{"compound": "Ga3 Y1 Zn1", "space_group": "I4mm", "method": "N12", "density of states within about 0.2 eV of the Fermi energy [states/eV per atom]": 0.236}
{"compound": "Ir1 Ni1", "space_group": "I41/amd", "method": "vdW-DF-C09", "density of states within about 0.2 eV of the Fermi energy [states/eV per atom]": 1.118, "average v_F [10⁵ m/s]": 3.425}
{"compound": "TiGe", "system": "(001) film, about 9 Å thick", "method": "r2SCAN meta-GGA", "density of states within about 0.2 eV of the Fermi energy [states/eV per atom]": 0.415}
{"compound": "Ca3 La4", "space_group": "I4/mmm", "system": "(101) facet, 7.4-Å-thick slab", "method": "SOGGA", "remark": "doubtful", "density of states within about 0.2 eV of the Fermi energy [states/eV per atom]": 1.706}
{"compound": "Ga2 Ir2 Ta2 Zr1", "space_group": "R-3m", "method": "DFT-LDA", "density of states within about 0.2 eV of the Fermi energy [states/eV per atom]": 0.338}
{"compound": "ordered Hf0.4Zr0.6C", "space_group": "C2/m", "system": "(100) facet, 9.5-Å-thick slab", "method": "WC", "density of states within about 0.2 eV of the Fermi energy [states/eV per atom]": 0.469}
{"compound": "Ag1 Ni2 Zr2", "space_group": "P4/mbm", "system": "(101) facet, 8.9-Å-thick slab", "method": "HSE06 hybrid DFT", "density of states within about 0.2 eV of the Fermi energy [states/eV per atom]": 0.593}
{"compound": "In2 Pd2 Zn1", "system": "slab model of the (100) surface, slab thickness of about 10 Å, indexed in the ordered cell, In atoms nearest the surface replaced with Mg", "method": "r2SCAN meta-GGA", "density of states within about 0.2 eV of the Fermi energy [states/eV per atom]": 0.307}
{"compound": "Ag2 Au1", "space_group": "Immm", "method": "MS0", "density of states within about 0.2 eV of the Fermi energy [states/eV per atom]": 0.258, "average v_F [10⁵ m/s]": 11.90}
{"compound": "Mg1 Zr2", "system": "slab model of the (10-11) surface, thickness: approx. 14 Å", "method": "WC", "density of states within about 0.2 eV of the Fermi energy [states/eV per atom]": 0.910}
{"compound": "Al3 Co1 Ni1 Rh1", "space_group": "P3m1", "system": "(11-20) facet, 6.1-Å-thick slab", "method": "GGA-PBEsol", "density of states within about 0.2 eV of the Fermi energy [states/eV per atom]": 0.550, "maximum local spin moment [μ_B]": 0.000}
{"compound": "Ge1 Pd1 Zr1", "space_group": "P21/m", "system": "(010) facet, 7.9-Å-thick slab", "method": "r2SCAN+SOC", "density of states within about 0.2 eV of the Fermi energy [states/eV per atom]": 0.551}
{"compound": "Y6BSe3S2", "space_group": "C2/m", "system": "(010) surface, 17.6 Å film", "method": "GGA-PBEsol", "density of states within about 0.2 eV of the Fermi energy [states/eV per atom]": 0.393}
{"compound": "Cu1 Pd1 V3", "space_group": "I4mm", "system": "(110) facet, 6.4-Å-thick slab", "method": "optPBE-vdW", "density of states within about 0.2 eV of the Fermi energy [states/eV per atom]": 1.078}
{"compound": "Ag4 Sc5 Zn1", "space_group": "P4/mmm", "method": "HISS", "density of states within about 0.2 eV of the Fermi energy [states/eV per atom]": 0.524}
{"compound": "Al1 Ta5 W4", "space_group": "P4/mmm", "method": "HSE06 hybrid DFT", "density of states within about 0.2 eV of the Fermi energy [states/eV per atom]": 0.426}
{"compound": "Au6 Ca2 Sb1", "space_group": "P-3m1", "method": "HISS", "density of states within about 0.2 eV of the Fermi energy [states/eV per atom]": 0.251}
{"compound": "Pd2 Si1", "space_group": "P4/nmm", "system": "(100) facet, 3.7-Å-thick slab", "method": "r2SCAN meta-GGA", "density of states within about 0.2 eV of the Fermi energy [states/eV per atom]": 0.337}
{"compound": "Rh4Co", "space_group": "R-3m", "system": "(11-20) surface, 6.6 Å film", "method": "GGA-PBEsol", "density of states within about 0.2 eV of the Fermi energy [states/eV per atom]": 1.659, "spin polarization around the Fermi energy [%]": -10.88, "maximum local spin moment [μ_B]": 1.940}
{"compound": "C1 Ga1 Hf1 Ta1", "space_group": "P-3m1", "method": "GGA-PBEsol", "density of states within about 0.2 eV of the Fermi energy [states/eV per atom]": 0.279, "shear modulus (VRH average) [GPa]": 119.8, "modulus of elasticity (Hill average) [GPa]": 293.0, "C11 [GPa]": 336.8, "C12 [GPa]": 91.48, "C13 [GPa]": 109.0}
{"compound": "Ag1 Au4 Ni1", "space_group": "P4/mmm", "system": "(101) facet, 11.1-Å-thick slab", "method": "GGA-PBEsol", "density of states within about 0.2 eV of the Fermi energy [states/eV per atom]": 0.683}
{"compound": "Sr7Ca3", "space_group": "P-1", "system": "(001) surface, 10.2 Å film", "method": "HSE12s", "density of states within about 0.2 eV of the Fermi energy [states/eV per atom]": 1.154}
{"compound": "Ag1 Cu1 La2", "space_group": "Pmn21", "system": "(100) facet, 7.0-Å-thick slab", "method": "HSE06 hybrid DFT", "density of states within about 0.2 eV of the Fermi energy [states/eV per atom]": 0.775}
{"compound": "Y3Sc2", "space_group": "R-3m", "system": "(11-20) surface, 5.1 Å film", "method": "r2SCAN meta-GGA", "density of states within about 0.2 eV of the Fermi energy [states/eV per atom]": 2.359}